First-principles data

crystal	case	functional	remark	energy of the parent bulk crystal relative to the bulk monoclinic (P21/c) phase [meV per cation]
a free-standing (101) film of 5 cation layers cut from tetragonal (P42/nmc) HfO2	indexed on a 3.6 × 3.6 × 5.2 Å cell, with 4 × (O added as a peroxide) on each face per 45 Å² cell	PBEsol on r2SCAN+rVV10 geometries	not checked against measurements	134.8
freestanding (001)-oriented Hf0.5Zr0.5O2 thin film 2 cation layers thick, cut from the ferroelectric orthorhombic Pca2_1 phase	polar axis c, Hf and Zr in alternate planes, 1×2 cell, with 1 × (O²⁻ added on the positive face and O²⁻ taken off on the negative face) per 53 Å² cell, faces named by its polarization as cut	r2SCAN on r2SCAN+rVV10 geometries	not checked against measurements	55.3
Pbcn ZrO2 (001) slab in vacuum (4 cation layers)	indexed on a 5.0 × 5.6 × 5.2 Å cell, bare	r2SCAN+rVV10	not checked against measurements	142.5